Computed values

r2SCAN predicts that NbB12 (No. 225) has an energy of formation of 0.0 eV per atom.
r2SCAN+rVV10 predicts that Ta3Co (Pm-3n) has a calculated band gap of 0.0 eV.
r2SCAN predicts that LiPdSb (No. 63) has a density of 6.77 g/cm³, an energy above competing phases of 26 meV/atom and a states at Fermi level of 0.11 per eV per atom.
r2SCAN+rVV10 gives HgZn3O4 (P21) a density of 7.50 g/cm³ and a cohesive energy of 3.46 eV/atom.
r2SCAN, of the electrons alone, at long wavelengths predicts that ZrTi2O6 (No. 60) has a refractive index of 2.432 and a birefringence of 0.198.
r2SCAN gives Ca3Ag7Ga2 (R-3m) a net moment of 0.0 μB per atom.
r2SCAN predicts that Ca3Co(CN)3 (No. 176) has a density of 2.81 g/cm³, an energy above competing phases of -16 meV/atom and a cohesive energy of 5.54 eV/atom.
r2SCAN gives Ba2Cd(BO3)2 (C2/m) a density-of-states mass of the electrons of 0.48 mₑ, an electron mass in the lightest direction of 0.39 mₑ, an electron mass in the heaviest direction of 0.63 mₑ, an electrons' distance to the next band at their edge of 1.10 eV, a density-of-states mass of the holes of 2.60 mₑ and a hole mass in the lightest direction of 0.74 mₑ.